Simulation summary

Crystal; Symmetry; Case; Functional; Remark; Result
MoVO5; Pnma, No. 62; -; r²SCAN; -; "G-modulus 36 GPa; E-modulus 88 GPa"
Pd7CdBrF15; P1, No. 1; -; r2SCAN0; -; atomic volume 13.2 Å³ per atom
W3MoZn4Al8; P21/m; -; r2SCAN+D4; -; "mass per unit volume 8.06 g/cm^3; energy relative to the most stable decomposition products 35 meV atom⁻¹; DOS at EF 0.11 per eV per atom"
Hg2Be3Si5As10; I-4, No. 82; (121)-oriented surface; r2SCAN+rVV10; may be polar; surface formation energy 1.01 J/m²
kesterite-type SnMgCu2Se4; -; -; r²SCAN; -; formation enthalpy -0.62 eV/atom
B2SbAs; I-42d, No. 122; -; HSE06+D3; -; formation enthalpy 0.10 eV/atom
Pb3La2Sr3; P63/mcm, No. 193; (0001)-oriented surface; r²SCAN; -; vacuum work function 2.49 eV
HoGaO3; Pnma; -; r²SCAN; -; "G-modulus 96 GPa; E-modulus 250 GPa"